Calculated properties

180° domain wall on (010) in polar orthorhombic (Pca21) Hf0.944Y0.028Nb0.028O2, tetragonal mode unchanged in sign across the wall, no offset between polar layers, one random occupation of a 216-site cell by r²SCAN+rVV10 (remark: not checked against measurements; its three steps pass no Nb) => mean domain wall migration barrier (flat wall, one step, oxygen staying in its cation tetrahedron) 74 mJ/m²